Calculated properties

Formula, Case, Method, Remark, Result
amorphous InGaZnO4 (cooled at 3 K/ps), "O atom (bonded to 1 In, 1 Ga and 1 Zn; 2.56 Å from the defect) at an O vacancy holding one H (charge -1; as H on metal; the missing O was bonded to 2 In, 1 Ga and 1 Zn; nearest metals Zn at 1.7 Å, Ga at 1.7 Å, In at 2.0 Å, In at 2.3 Å and Zn at 3.2 Å)", LAK on r2SCAN geometries, "such values missed their lab check; a learned potential made the glass; it may ionize in a larger cell; metals trap two of the electrons, and in HSE06 such forms are almost never as stable as charge +1", quadrupole coupling C_Q of ¹⁷O 4.58 MHz
gas-phase dissociative electron attachment e⁻ + SiI(OMe) → SiI + OCH3⁻, -, ωB97M-V//ωB97X-D3(BJ), not checked against measurements, thermochemical threshold energy at 0 K 3.24 eV